Task: estimate the ωB97M-V//ωB97X-D3(BJ) result for gaseous Sn(allyl)Cl3 (name: (allyl)trichlorotin).
Answer: C 2p share of the extra electron's orbital in the fragmented anion 99 % and root-mean-square radius of the extra electron's orbital in the fragmented anion 1.7 Å

Task: estimate the ωB97M-V//ωB97X-D3(BJ) result for gaseous Ru(C2Me2)(CO)4 (name: (2-butyne)tetracarbonylruthenium).
Answer: C 2p share of the extra electron's orbital in the fragmented anion 42 %, Ru 4d share of the extra electron's orbital in the fragmented anion 20 %, O 2p share of the extra electron's orbital in the fragmented anion 19 %, C 2s share of the extra electron's orbital in the fragmented anion 9 %, share of the extra electron's orbital in the fragmented anion that lies outside the free atoms' occupied shells 7 % and root-mean-square radius of the extra electron's orbital in the fragmented anion 2.1 Å

Task: estimate the ωB97M-V//ωB97X-D3(BJ) result for gaseous SeH(iPr) (name: hydrido(isopropyl)selenium) (remark: the ion is at best metastable).
Answer: C 2p share of the extra electron's orbital in the fragmented anion 85 %, H 1s share of the extra electron's orbital in the fragmented anion 12 % and root-mean-square radius of the extra electron's orbital in the fragmented anion 1.4 Å

Task: estimate the ωB97M-V//ωB97X-D3(BJ) result for gaseous CHCl2I (name: dichloroiodomethane).
Answer: C 2p share of the extra electron's orbital in the fragmented anion 68 %, Cl 3p share of the extra electron's orbital in the fragmented anion 24 %, share of the extra electron's orbital in the fragmented anion that lies outside the free atoms' occupied shells 6 % and root-mean-square radius of the extra electron's orbital in the fragmented anion 1.4 Å